Calculated properties

At the r2SCAN+rVV10 level, the reaction P-O + HBr → P-Br + H-O of one molecule with one P-O bond in PSG with a 1:8 P:Si atomic ratio (modeled as Si$_{32}$P$_{4}$O$_{74}$) (one site chosen for a low-lying TS, d(P–O) = 1.6 Å, ∠P–O–P = 133°, 4 O on the attacked P, 2 P on the leaving O) (remark: not checked against measurements; the glass is a bond-switching model) shows an energy of the pre-reaction complex relative to the gas-phase molecule and the bare glass of -0.10 eV.

At the PBEsol on HSE06 geometries level, a substitutional Y impurity at the Zr site paired with a substitutional Ti impurity at the Hf site (Y$_{Zr}$–Ti$_{Hf}$) in HZO (space group Pc) (polar orthorhombic phase, Hf and Zr in alternate (001) planes, charge 0, spin 1/2, about C1 symmetry, nucleus: O with 1 Ti at 1.93 Å, 1 Zr at 2.29 Å and 1 Hf at 2.46 Å, 2.23 Å from the atom with the most spin) (remark: a lower, rearranged state exists) shows a ¹⁷O A$_{iso}$ of -32.1 MHz, a uniaxial hyperfine constant b of the oxygen-17 nucleus (A∥ = a + 2b) of -65.5 MHz, an eQV_zz/h at the ¹⁷O nucleus of -5.91 MHz and a Voronoi spin population of the atom of 0.431 electrons.